Simulation summary

Q: What does r²SCAN give for Co₄PdPt₅ (P4/mmm)?
A: The nearest neighbours (Co–Pt) is 2.61 Å and the nearest neighbours (Pd–Pd) is 2.69 Å.